H2S adsorbed on the clean W(110) surface, molecular adsorption, coverage 0.88 nm⁻² / vdW-DF2 (remark: at best metastable, as a reacted form is lower in r2SCAN+rVV10) / d_min(S_ads-W_surf): 2.56 angstrom
H2S adsorbed on the bare W2N(001) surface (tetragonal, β-Mo2N structure), molecular adsorption, coverage 0.68 nm⁻² / RPBE (remark: the clean slab may have lower forms; the surface is metastable, as it has a lower form; at best metastable, as a reacted form is lower in r2SCAN+rVV10; a bond of the surface opens) / d_min(S_ads-W_surf): 2.58 angstrom
BuSH adsorbed on bare monoclinic WO3(001), molecular adsorption, coverage 0.92 nm⁻² / r2SCAN+rVV10 / d_min(S_ads-W_surf): 2.82 angstrom